DFT results

Q: What does PET-OMat-S+D3(BJ) (machine-learned potential) give for orthorhombic Ca₂CdPSb (No. 36) (+1% [100] uniaxial strain)?
A: The E(ε) − E(0) is 0.631 meV atom⁻¹ and the longitudinal stress in uniaxial tension (+) or compression (−) is 0.769 GPa.

Task: estimate the DFT-HSE06 result for cubic PbMgYTaO₆ (No. 216).
Answer: cell volume per atom 12.3 Å^3/atom

Q: What does DFT-PBEsol give for WO3 (P6322) (on the lattice of TeO3)?
A: The median optical transition energy E_med is 4.077 eV.

Task: estimate the MS2 result for rhombohedral Mg₂Zn₂SSe₃ (No. 160) (remark: doubtful: it includes the strain energy of another functional's geometry).
Answer: ΔE_f -1.01 eV/atom

Q: What does PBEsol+DMFT give for orthorhombic HNiSe₂ (No. 31)?
A: The maximum long-time d-shell magnetic moment in the paramagnetic phase is 0.076 μB, the largest instantaneous d-shell moment m_inst is 1.018 μB and the quasiparticle mass renormalization is 1.165.

Q: What does HSEsol give for trigonal MnBi₂O₆ (No. 162) (remark: not the ground state)?
A: The largest local magnetic moment (spin contribution) is 3.226 μB.

Experiment gives FePt3 (disordered, Fm-3m) a saturation moment per atom of 1 μB (disordered by plastic deformation, 24.9 at.% Fe).
Q: What does LDA (VWN) give for tetragonal FePt₃ (No. 123)?
A: The net magnetic moment μ is 0.00 μB per atom.

Task: estimate the PET-OMat-S (machine-learned potential) result for hexagonal Ba₆AlSbP (No. 174).
Answer: compression modulus 22 GPa

Q: What does PET-OMat-S (machine-learned potential) give for orthorhombic TiTa₂CoAl₈ (No. 25)?
A: The frequency of the lowest Γ-point optical mode (negative values denote imaginary frequencies) is 82.83 cm-1.

Task: estimate the DFT (LDA) result for Ge2HfSe2Te2 (C2/m) (remark: doubtful: it includes the strain energy of another functional's geometry).
Answer: ΔE_f -0.35 eV/atom

Q: What does DFT-r2SCAN give for monoclinic RbSeO₂F (No. 11) ((001)-plane biaxial strain: +0.8%)?
A: The directionally averaged hole effective mass (harmonic mean) is 4.046 m_0, the E(ε) − E(0) is 0.148 meV atom⁻¹ and the average of the two in-plane principal stresses (tension taken as positive) is 0.395 GPa.

Task: estimate the MACE-MPA-0 (machine-learned potential) result for monoclinic potassium tetrachloroaurate(III) (KAuCl₄) (No. 15) (remark: without LO-TO splitting).
Answer: highest optical phonon frequency at Γ 337 cm-1